DFT results

compound, symmetry, method, remark, formation energy per atom [eV atom⁻¹]
PtNi3Cu3Al, R3m, r2SCAN meta-GGA, -, -0.1
VSn2PtTe8, P-3m1, rev-vdW-DF2, -, -0.2
Ta3Hf3GeSi2, #189, LAK, doubtful: it includes the strain energy of another functional's geometry, -0.4
Ge2Al2S5, P-3m1, DFT-LDA, doubtful: it includes the strain energy of another functional's geometry, -0.8